DFT results

Niobium-site molybdenum in KNb3O8 (No. 63) (site 8f at 0 0.37 0.06, in the growth that favours it most) was studied in r2SCAN with HSE06 band edges, where its formation energy with Fermi level in mid gap equals -0.96 eV.

moganite-type AlPO4 (at 600 K) was studied in DFT (r2SCAN), where its median speed (heat carriers along the worst direction) equals 1.9 km/s and its median lifetime (heat carriers along the worst direction) equals 5.4 ps.

Within r2SCAN + spin-orbit coupling, MgMnCu4In2 (P4/mmm) is found to have a magnetic anisotropy constant of 0.0006 MJ/m³ and a magnetic anisotropy energy of 0.0004 meV per magnetic atom.

Ni3Pt3Ga2 (Pmmm) was studied in r2SCAN + spin-orbit coupling, where its bound on the energy product equals 9 kJ/m³.